Within rev-vdW-DF2, an ordered monolayer of the thiol C4H10S (R-SH → RS* + H*, R = butyl, H* on a surface anion) on pristine GaN(101̄0) (3.04 molecules/nm², 1 per cell) (remark: this kind of calculation missed its lab check; such changes were mostly too negative) is found to have a work function change upon coating (vacuum level shift, no band bending) of -0.29 eV.